First-principles data

Within PBE, orthorhombic TaSbO5 in Amm2, orthorhombic is found to have a formation energy of -2.0 eV per atom.